compound & system & theory & theoretical bandgap [eV] & experiment \\
\hline
B2 magnesium oxide & under 4 GPa pressure & GGA-PBEsol & 2.70 & MgO (Fm-3m) at ambient pressure: band gap 7.83 eV \\
B1 barium oxide & - & sX-LDA & 2.82 & band gap 3.8 eV (cubic, 300 K) \\